Calculated properties

LC-ωPBE-D3(BJ)/SMD//B3LYP-D4 run on splitting of Si(OSiH3)2(OH)-OSiH3 (SiO2 model cluster) at the Si–O bond by H2O2 (its O–O bond remaining unbroken) under aqueous conditions, 3 additional explicit water molecules, 1 M etchant, associative pathway, not the lowest path found (remark: this method missed its lab check) finished: ΔG‡ at 25 °C (maximum rise in G from the reactants or any prior minimum) = 92.3 kJ/mol
PBEsol on rescaled r2SCAN geometries run on CuAl2 in I4/mcm, O bound to the Al vacancy, O adjacent to 3 Al (remark: not checked against measurements) finished: ZPE-uncorrected E_bind(O_i–vacancy) with attraction taken as positive = 0.29 eV, O–vacancy binding energy (relative to interstitial O, positive for attraction, with r2SCAN ZPE correction) = 0.29 eV
LAK on r2SCAN geometries run on InGaZnO4 (R3m) with [Ta_Ga] = 7.7×10²⁰ cm⁻³ (6.25% of all Ga sites), layered Ga/Zn ordering, periodically repeated neutral impurities, r2SCAN lattice of the pure host crystal, spin-orbit coupling not included (remark: not checked against measurements) finished: electron–dopant scattering potential (rms matrix element × cell volume) for states 0.60 Å⁻¹ apart and 1.09 eV from the band edge = 25 eV Å³
rev-vdW-DF2 run on surface-hydroxylated α-Al2O3(0001) with bridge-bonded OH at an areal density of 15.3 nm⁻², band of the antisymmetric Mo-F stretch of F bonded to Mo (mixed with the skeletal bend at Al bonded to six O; one mode per cell) at the reacting site after the step O-H* + O-MoF5* → (O)2MoF4* + HF (earlier: MoF6 binds at O-H and loses F as HF), cell area 1.4 nm² (remark: such values missed their lab check in r2SCAN+rVV10; the product may have lower forms; less sure, as it couples to atoms that were held) finished: harmonic frequency = 438 1/cm